Simulation summary

1. a-In–Ga–Zn–O with cation ratio In:Ga:Zn = 1:3:2, O atom (neighbours Zn at 1.90 Å (which has 4 O), Zn at 1.90 Å (5 O), Zn at 1.98 Å (4 O), Ga at 2.26 Å (5 O); 3.98 Å from the defect) with the most spin in its sphere at interstitial H (charge 0; as H on metal; nearest metals Zn at 1.6 Å, In at 2.2 Å, Ga at 2.5 Å, Ga at 3.1 Å and Ga at 3.2 Å): HSE06 on r2SCAN geometries (remark: a learned potential made the glass; the structure isn't a minimum in HSE06; this form is never the stable one in HSE06) s-orbital spin population in the atom's PAW sphere 0.004 electrons, spin-up minus spin-down p occupancy of the atom's PAW sphere 0.207 electrons
2. Ru(dmbd)(CO) adsorbed on Al-terminated RuAl(100), dmbd: 2,3-dimethylbutadiene: rev-vdW-DF2 (remark: this method missed its lab check) formation energy (reference phases: Ru(s), CH₄(g), H₂O(g), H₂(g)) 4.93 eV
3. pristine Mo(110), reaction [C6H5O]* + MoO2Cl2 → Cl* + [C6H5O]MoO2Cl* at a full inhibitor layer of phenol (bound by phenol → C6H5O* + ½ H2; 2.6 per nm²), 1.54 nm² cell, gas at 10 Pa: transition-state theory on optB88-vdW//r2SCAN+rVV10 (remark: not checked against measurements; from a constrained structure, not a true saddle; the product can fall back, so it assumes a further step that takes 1 s; the top may be a constrained point on the way into the layer; with estimated vibrations) log10 of the site-normalized net reaction rate in s⁻¹ at 250 °C, with competing channels neglected -12.6, log10 of the site-normalized net reaction rate in s⁻¹ at 400 °C, with competing channels neglected -13.0, log10 of the site-normalized net reaction rate in s⁻¹ at 550 °C, with competing channels neglected -13.2
4. amorphous SiO₂ with 4.1 OH/nm², band of the Si-O stretch of OH bonded to Si (mixed with the motion of the slab's own bonds; the lower in wavenumber of 2 such; one mode per cell) at the reacting site before the step O-H* + O-Hf(C5H5)(NMe2)2* → (O)2Hf(C5H5)(NMe2)* + HNMe2 (earlier: HfCp(NMe2)3 binds at O-H and loses NMe2 as HNMe2), 1.5 nm² cell: PBEsol (remark: not checked against measurements; one small patch, and a learned potential made the glass; rough, from few k-points) integrated IR absorption intensity per cell, summed over both in-plane polarisations 260 km/mol
5. Nb on Zr's site in free-standing monolayer 1T-ZrS2: HSE06 (remark: such values missed their lab check) ε(+/0) − E_v 1.19 eV, E_c − ε(+/0) 0.87 eV, defect level ε(+1/0) with respect to the vacuum level -5.92 eV, ε(0/-) − E_v 1.77 eV, E_c − ε(0/-) 0.28 eV, defect level ε(0/-1) with respect to the vacuum level -5.34 eV
6. ZrB₂ (P6/mmm), Mo impurity, rich limits set by the pure elements or spontaneous vacancies, ignoring other compounds: r²SCAN (remark: not checked against measurements; may not be converged with the cell's size; this route is in doubt) activation energy for interstitial diffusion at equilibrium under Zr-rich conditions, referenced to the most stable site 11.25 eV, activation energy for interstitial diffusion at equilibrium under B-rich conditions, referenced to the most stable site 14.45 eV
7. gaseous W(CO)5, name: pentacarbonyltungsten: r2SCAN-D4//ωB97X-D3(BJ) (remark: not checked against measurements) vertical ionisation energy (VIE) 8.53 eV, adiabatic ionization potential 8.53 eV, vertical EA 2.07 eV, adiabatic electron affinity 2.39 eV, anion VDE 2.43 eV
8. ZrO₂ (polar orthorhombic, No. 29) doped with In and Ta on 12.5% and 12.5% of the cation sites respectively, stress-free, one quasi-random Zr24In4Ta4O64 cell: r2SCAN+rVV10 In effective coordination number 6.5, average bond length of In 2.195 Å, Zr effective coordination number 6.7, average bond length of Zr 2.144 Å, Ta effective coordination number 6.5, average bond length of Ta 2.039 Å
9. zinc-blende AlP (F-43m), Si on P's site, charge -1, no free-carrier scattering, 1e20 defects/cm³: PBEsol (partly with r2SCAN force constants) + T-matrix and Boltzmann transport (remark: the same calculation in r2SCAN missed its lab check on dopants that give free carriers; the defect's scattering is probably a little low; the change in the bonds probably reaches beyond the atoms calculated) mean phonon relaxation rate due to defect scattering at 1 THz 0.025 ns⁻¹, mean phonon relaxation rate due to defect scattering at 1.5 THz 0.14 ns⁻¹, mean phonon relaxation rate due to defect scattering at 2 THz 0.53 ns⁻¹, mean phonon relaxation rate due to defect scattering at 3 THz 11 ns⁻¹, mean phonon relaxation rate due to defect scattering at 4 THz 47 ns⁻¹, mean phonon relaxation rate due to defect scattering at 6 THz 34 ns⁻¹
10. NiAl (Pm3̄m), point defect W_Ni: r²SCAN relaxation volume V_rel calculated with a supercell of 216 lattice sites 9.2 Å³, nearest defect atom–Al distance 2.56 Å, Bader charge of the W defect atom -3.32 e
11. gas-phase ion-pair formation e⁻ + allyl → C2H3⁺ + CH2⁻ + e⁻, parent molecule: allyl radical: PBE0-D3(BJ)//ωB97X-D3(BJ) (remark: not checked against measurements) thermodynamic energy threshold E_thr at 0 K 13.49 eV
12. a-In–Ga–Zn–O with cation ratio In:Ga:Zn = 3:1:2, Ga atom (bonded to 4 O; 3.42 Å from the defect) at an O vacancy holding two H (charge +2; as one H on metal and a hydroxyl; the missing O was bonded to 1 In, 1 Ga and 2 Zn; nearest metals Zn at 1.7 Å, Ga at 2.0 Å, Zn at 2.1 Å, In at 3.0 Å and Ga at 3.4 Å): r²SCAN (remark: not checked against measurements; a learned potential made the glass; includes a lasting rearrangement of the glass; without the cell's charged background, about 0.2 eV higher per unit of positive charge; with the core hole its sign may differ) initial-state Ga 1s core-level binding energy shift relative to the Ga average in the defect-free film 0.05 eV, initial-state Ga 1s core-level shift (CLS) from the same atom's binding energy in the pristine structure 0.02 eV